DFT results

r²SCAN run on triclinic Lu₃Nb₂WO₁₂ in P1̄ finished: G = 50 GPa, E-modulus = 130 GPa
r²SCAN run on triclinic NiHf₁₁O₂₄ in P1̄ finished: G = 98 GPa, E-modulus = 255 GPa
r²SCAN run on triclinic Ca₃La₃Os₂O₁₂ in P1 finished: G = 58 GPa, E-modulus = 154 GPa
r²SCAN run on cubic Sc₃AsS₃ in I4₁32 finished: G = 46 GPa, E-modulus = 113 GPa
r²SCAN run on tetragonal BaIr₈Ga₆Bi₂ in P4/mmm finished: G = 55 GPa, E-modulus = 143 GPa
r²SCAN run on Zr4SiCN4 in R3m finished: G = 170 GPa, E-modulus = 414 GPa
r2SCAN+rVV10 run on tetragonal K₄Ag₂Se in I4̄2d finished: G = 8 GPa, E-modulus = 20 GPa
r²SCAN run on orthorhombic ScCoC₂ in Amm2 finished: G = 103 GPa, E-modulus = 263 GPa
r²SCAN run on Lu3Mg2GaGe2O12 in I41/a finished: G = 84 GPa, E-modulus = 215 GPa
r²SCAN run on monoclinic CsRbZn₈Sb₂Te₆O₃₂ in P2 finished: G = 39 GPa, E-modulus = 105 GPa
r²SCAN run on cubic MgNbRhZn in F4̄3m finished: G = 58 GPa, E-modulus = 155 GPa
r²SCAN run on monoclinic Ta₃GaSi₅ in C2 finished: G = 147 GPa, E-modulus = 349 GPa
GGA-PBEsol run on tetragonal TbFeSi in P4/nmm finished: G = 56 GPa, E-modulus = 143 GPa
GGA-PBEsol run on tetragonal Ni₄Cu₁₄Be₁₆TlBi in P4mm finished: G = 45 GPa, E-modulus = 118 GPa
r2SCAN+rVV10 run on trigonal BaMg₂N₂ in P3̄m1 finished: G = 64 GPa, E-modulus = 157 GPa
r²SCAN run on monoclinic Zn₂BPN₄ in Pc finished: G = 153 GPa, E-modulus = 379 GPa
r²SCAN run on rhombohedral LiMgSiS in R3̄m finished: G = 21 GPa, E-modulus = 56 GPa
r²SCAN run on tetragonal Ti₃CoNi₂Pt₆ in P4/mmm finished: G = 124 GPa, E-modulus = 316 GPa
r²SCAN run on monoclinic NaCu₆Rh₉O₁₈ in C2/m finished: G = 38 GPa, E-modulus = 100 GPa
GGA-PBEsol run on orthorhombic Li₃TiTaSi₂O₁₀ in Cmme finished: G = 63 GPa, E-modulus = 159 GPa
r²SCAN run on trigonal LaBiGeO₆ in P312 finished: G = 55 GPa, E-modulus = 146 GPa
r2SCAN+rVV10 run on monoclinic TlSc₁₃Te₂₀ in C2/m finished: G = 17 GPa, E-modulus = 41 GPa
GGA-PBEsol run on monoclinic Hf₁₅Ge₁₆ in Cm finished: G = 65 GPa, E-modulus = 167 GPa
r²SCAN run on triclinic Zn₁₉Ge(CN₂)₂₀ in P1 finished: G = 22 GPa, E-modulus = 61 GPa
r²SCAN run on tetragonal Ca₄ZnO₅ in I4/m finished: G = 73 GPa, E-modulus = 183 GPa
r²SCAN run on Ba2PtCu2 in Immm finished: G = 19 GPa, E-modulus = 51 GPa
r²SCAN run on monoclinic ThCoGa in C2/m finished: G = 47.9 GPa, E-modulus = 125 GPa
r2SCAN+rVV10 run on monoclinic MgZn₂Al₂Te₆ in C2 finished: G = 19 GPa, E-modulus = 49 GPa
r²SCAN run on triclinic Ag₅CuV₂O₈ in P1 finished: G = 17 GPa, E-modulus = 46 GPa
r²SCAN run on Pd3Bi in Pmma finished: G = 30 GPa, E-modulus = 83 GPa
r2SCAN+rVV10 run on monoclinic SrPb₂S₃ in C2/m finished: G = 32 GPa, E-modulus = 81 GPa
GGA-PBEsol run on rhombohedral ScTa₃C₄ in R3̄m finished: G = 213 GPa, E-modulus = 514 GPa